HSE06 predicts that V_O with added H near the a-HfO2/a-SiO2 interface (model 2) (0.3 Å into the amorphous HfO2 from interface 1) (remark: one site in one model; this method missed its lab check) has a transition level above valence band of amorphous HfO2 (+1/-1) of 4.36 eV.